Computed values

[DFT-r2SCAN] Al2Pt9Y (P4/mmm, no. 123): average Bader charge of Y = 1.79 e, average Bader charge of Pt = -0.67 e, average Bader charge of Al = 2.14 e